Simulation summary

amorphous oxide with a metal composition of In:Ga:Zn = 2:3:1, O atom (bonded to 2 In and 1 Ga; 3.74 Å from the defect) at an O vacancy (charge +2; the missing O was bonded to 4 In; nearest metals In at 2.0 Å, In at 2.3 Å, In at 2.3 Å, In at 2.4 Å and Ga at 3.8 Å)
functional: DFT-r2SCAN
remark: not checked against measurements; a learned potential made the glass; includes a lasting rearrangement of the glass; without the cell's charged background, about 0.2 eV higher per unit of positive charge; with the core hole its sign may differ
initial-state ΔBE(O 1s) vs. the O mean in the defect-free film: 0.34 eV
initial-state O 1s core-level binding energy shift relative to the same atom in the defect-free structure: -0.05 eV

In2O3 in the amorphous state, O atom (bonded to 4 In; to 3 In without the defect; 2.90 Å from the defect) at interstitial H (charge -1; as a hydroxyl; nearest metals In at 2.6 Å, In at 2.7 Å, In at 2.7 Å, In at 2.7 Å and In at 2.9 Å)
functional: DFT-r2SCAN
remark: not checked against measurements; a learned potential made the glass; it may ionize in a larger cell; metals trap two of the electrons, and in HSE06 such forms are almost never as stable as charge +1; without the cell's charged background, about 0.2 eV higher per unit of positive charge; with the core hole its sign may differ
initial-state ΔBE(O 1s) vs. the O mean in the defect-free film: 0.28 eV
initial-state O 1s core-level binding energy shift relative to the same atom in the defect-free structure: 0.10 eV

an adlayer of EtCp on Rh(100), 1.82 nm² cell
functional: rev-vdW-DF2
remark: a forced packing, past saturation; lies above a mixture of thinner and denser layers in rev-vdW-DF2
Φ at 3.3 adsorbates per nm²: 3.83 eV
mean atoms-in-molecules (Bader) net charge per adsorbate at 3.3 per square nanometre: -0.29 e

Ti_W in free-standing monolayer 2H-WSe2 under 2% biaxial compressive strain
functional: r2SCAN+rVV10
remark: such values missed their lab check
charge-state transition level (-/2-) referenced to the VBM: 1.48 eV
charge-state transition level (-/2-) under the CBM: 0.29 eV
ε(-1/-2) vs. vacuum: -3.79 eV

rhombohedral LaAlO3 [R-3c], Si on Al's site next to interstitial H, charge 0, C1 symmetry, local vibrational mode: the 3rd highest of 3
functional: DFT-r2SCAN
remark: may depend on the cell's size and k-points
mode kinetic energy fraction on the defect H: 0.92
squared amplitude of the normalised mass-weighted eigenvector on one O atom at a distance of 1.73 Å from the defect Si: 0.04
inclination to the c axis of the motion of the hydrogen atom in the defect: 42 deg

a single Sb adatom at a close-packed step of W(110)
functional: RPBE
adsorption energy difference between the foot of the step and the terrace (step minus terrace, negative if the step is favored): -0.233 eV

amorphous oxide with a metal composition of In:Ga:Zn = 1:1:2, O atom (bonded to 2 In and 1 Zn; 2.79 Å from the defect) at an O vacancy (charge +2; the missing O was bonded to 1 In and 2 Ga; nearest metals Ga at 1.8 Å, In at 2.4 Å, Ga at 2.7 Å, Ga at 3.2 Å and In at 3.6 Å)
functional: LAK on r2SCAN geometries
remark: such values missed their lab check; a learned potential made the glass
¹⁷O quadrupolar coupling constant C_Q: 3.92 MHz

a-GaZnO (Ga:Zn = 5:1), Ga atom (neighbours O at 1.91, 1.92, 1.92, 1.94 and 2.07 Å; nearest metal Ga at 2.78 Å), defect-free, quenched sample 6
functional: LAK ΔSCF on r2SCAN geometries
remark: not checked against measurements; a learned potential made the glass
ΔBE(Ga 2p) relative to the Ga mean in the defect-free film: -0.03 eV

Sn(NMe2)4 adsorbed on α-cristobalite SiO2(101) with 4.9 F per nm², coverage 0.61 per nm², intact
functional: ωB97M-V//r2SCAN+rVV10
remark: not checked against measurements
energy of adsorption, negative when adsorption is favorable: -0.91 eV

MgO, substitutional titanium on the magnesium site complexed with interstitial hydrogen, in its lowest form at each charge
functional: DD-r2SCAN
remark: not checked against measurements
relaxation volume for q = -1, EF at the VBM: 13.0 Å³
relaxation volume of the defect with charge -1, electron chemical potential at the CBM: 2.7 Å³

monoclinic HfO2, substitutional lanthanum on the hafnium site complexed with interstitial hydrogen, charge -2, C1 symmetry
functional: HSE06 at r2SCAN's lattice
mean H–Hf distance over 2 neighbors of the defect H atom in a 96-site cell with one k-point: 2.081 angstrom

amorphous oxide with a metal composition of In:Ga:Zn = 4:2:3, O atom (bonded to 1 In and 2 Ga; to 2 In and 2 Ga without the defect; 3.05 Å from the defect) at an O vacancy (charge 0; the missing O was bonded to 2 In and 2 Zn; nearest metals Zn at 1.8 Å, In at 1.9 Å, Zn at 2.1 Å, In at 2.4 Å and Ga at 3.4 Å)
functional: DFT-r2SCAN
remark: such values missed their lab check; a learned potential made the glass; the sign means little, as η is near 1
¹⁷O quadrupolar coupling constant C_Q: -2.84 MHz
quadrupolar asymmetry: 0.98

N at the coincidence interface of Rh(111) with N-terminated WC-type TaN(0001), one solute atom per 1.00 nm², matched at 16:13 surface cells, rotated by 13.9°, TaN strained by 1.5% and 1.5%
functional: DFT-PBEsol
remark: the same calculation in r2SCAN missed its lab check; an idealized interface, with no sites tried inside the TaN; the fracture surfaces are metastable
Rice-Wang embrittlement energy per solute atom, signed negative for embrittlers and positive for cohesion enhancers, solute ending up on the TaN fracture surface: -0.01 eV

Ni2Al3 [P-3m1], He(i) migration
functional: r2SCAN+rVV10 on rescaled r2SCAN geometries
remark: not checked against measurements
Em (3D diffusion, without ZPE): 3.99 eV
3D diffusion barrier with r2SCAN zero-point correction: 3.96 eV

ZrCl4 on clean monoclinic WO3(001), coverage 0.92 per nm², intact
functional: ωB97M-V//r2SCAN+rVV10
remark: not checked against measurements
energy of adsorption, negative when adsorption is favorable: -1.57 eV

reaction TiCl4* → TiCl3* + Cl* on Al-terminated γ-TiAl(110) precovered with 17.5 Al per nm², 1.37 nm² cell
functional: harmonic transition-state theory on rev-vdW-DF2
remark: this method missed its lab check on clean surfaces' barriers; DFT didn't follow the whole path; may be too fast, as any rise to the separated fragments isn't counted
log10 of the forward rate coefficient in s⁻¹ at 200 °C: 10.4
log10 of the forward rate coefficient in s⁻¹ at 300 °C: 10.8
log10 of the forward rate coefficient in s⁻¹ at 400 °C: 11.1
log10 of the reaction probability per gas-surface collision at 300 °C: 0.0